Q: What does hybrid DFT (HSE06) give for Sc2InN3 (Immm) (+2.4% biaxial strain in the (001) plane)?
A: The calculated band gap is 2.29 eV.